At the RPBE on r²SCAN geometries level, K on Si's site in Mo3Si [Pm-3n] (rich limits set by the pure elements or spontaneous vacancies, ignoring other compounds) (remark: not checked against measurements) shows a K impurity formation energy in the Mo-rich limit, referenced to bulk K of 7.81 eV and a K impurity formation energy in the Si-rich limit, referenced to bulk K of 9.03 eV.
According to RPBE on r²SCAN geometries, rhodium at an interstitial site in hexagonal tantalum nitride [P-6m2] (remark: not checked against measurements) has a solution energy of Rh relative to bulk Rh of 10.44 eV.
At the r²SCAN level, osmium incorporated on the nitrogen sublattice in orthorhombic molybdenum mononitride [Pnma] (remark: not checked against measurements; the perfect host can distort, which makes this less sure) shows a defect formation energy of dissolved Os, chemical potentials set by bulk Os and N2 of 8.14 eV.
According to PBEsol on r²SCAN geometries, platinum incorporated on the aluminum sublattice in cubic intermetallic Mo3Al [Pm-3n] (element-rich limits at μ_i = μ_i(pure element) or where a vacancy formation energy reaches zero, other compounds neglected) (remark: not checked against measurements) has a Pt impurity formation energy in the Mo-rich limit, referenced to bulk Pt of -0.36 eV and a Pt impurity formation energy in the Al-rich limit, referenced to bulk Pt of 0.59 eV.
At the optB86b-vdW on r²SCAN geometries level, germanium incorporated on the silicon sublattice in hexagonal palladium silicide [P-62m] (most favorable crystallographically distinct site) (remark: not checked against measurements) shows a dissolution energy of Ge with elemental bulk Ge and Si as reference states of 0.35 eV.
According to r²SCAN on r²SCAN+rVV10 geometries, one Ne atom in amorphous Al3O3N network (most stable site in a single supercell, center 2.24 Å from the nearest unperturbed host atom, shortest guest–host distance d(Ne–O) = 2.38 Å) (remark: not checked against measurements; a learned potential made the glass) has a binding energy of the dissolved species in the host (free gas as zero, negative if bound) of 0.97 eV.
At the PBE0-D3(BJ) on r²SCAN+rVV10 geometries level, one H2 molecule in amorphous Sc2O3 network (most stable site in a single supercell, center 2.01 Å from the nearest unperturbed host atom, shortest guest–host distance d(H–O) = 1.98 Å) (remark: not checked against measurements; a learned potential made the glass; for the intact gas, which may also react with the glass) shows a binding energy of the dissolved species in the host (free gas as zero, negative if bound) of 0.32 eV.
At the optB86b-vdW on r²SCAN geometries level, vanadium incorporated on the aluminum sublattice in cubic intermetallic OsAl [Pm-3m] (remark: not checked against measurements) shows a dissolution energy of V with elemental bulk V and Al as reference states of -0.36 eV.
At the r²SCAN level, sodium incorporated on the silicon sublattice in cubic nickel disilicide [Fm-3m] (element-rich limits at μ_i = μ_i(pure element) or where a vacancy formation energy reaches zero, other compounds neglected) (remark: not checked against measurements) shows a Na impurity formation energy in the Ni-rich limit, referenced to bulk Na of 0.71 eV and a Na impurity formation energy in the Si-rich limit, referenced to bulk Na of 0.88 eV.
At the optB86b-vdW on r²SCAN geometries level, vanadium incorporated on the silicon sublattice in tetragonal molybdenum disilicide [I4/mmm] (element-rich limits at μ_i = μ_i(pure element) or where a vacancy formation energy reaches zero, other compounds neglected) (remark: not checked against measurements; may not be converged with the cell's size) shows a V impurity formation energy in the Mo-rich limit, referenced to bulk V of 1.13 eV and a V impurity formation energy in the Si-rich limit, referenced to bulk V of 1.82 eV.
At the HSE06 on r²SCAN geometries level, an Rh atom dissolved interstitially in amorphous HfAl2O5 (q = +1 e, Fermi level in mid-gap, arithmetic mean over the global-minimum sites of the cells) (remark: not checked against measurements; a learned potential made the glass; the glass settled further in some cells) shows an E_sol (ref. free Rh atom) of -2.80 eV.
At the r²SCAN level, an interstitial Ni atom in porous organosilicate glass (SiCOH) with two methyls per three Si atoms (q = +1 e, Fermi level in mid-gap, arithmetic mean over the global-minimum sites of the cells) (remark: not checked against measurements; the glass is a bond-switching model) shows an E_sol (ref. bulk Ni) of 2.72 eV and an E_sol (ref. free Ni atom) of -1.88 eV.
At the RPBE on r²SCAN geometries level, palladium incorporated on the aluminum sublattice in tetragonal niobium trialuminide [I4/mmm] (most stable of the symmetry-inequivalent sites, chemical-potential limits from the pure elements or the onset of spontaneous vacancies, other compounds neglected) (remark: not checked against measurements) shows a Pd impurity formation energy in the Nb-rich limit, referenced to bulk Pd of -0.80 eV and a Pd impurity formation energy in the Al-rich limit, referenced to bulk Pd of -0.24 eV.
At the r²SCAN+rVV10 on r²SCAN geometries level, an Ir atom dissolved interstitially in amorphous LaAlO3 (q = -1 e, Fermi level in mid-gap, arithmetic mean over the global-minimum sites of the cells) (remark: not checked against measurements; a learned potential made the glass) shows an E_sol (ref. bulk Ir) of 3.61 eV and an E_sol (ref. free Ir atom) of -3.97 eV.
According to optB86b-vdW on r²SCAN geometries, Pd on W's site in WN [Pm-3m] (remark: not checked against measurements) has a dissolution energy of Pd with elemental bulk Pd and W as reference states of 3.30 eV.
At the PBEsol on r²SCAN geometries level, iridium at an interstitial site in hexagonal tantalum nitride (Ta5N6) [P63/mcm] (remark: not checked against measurements) shows a solution energy of Ir relative to bulk Ir of 5.60 eV.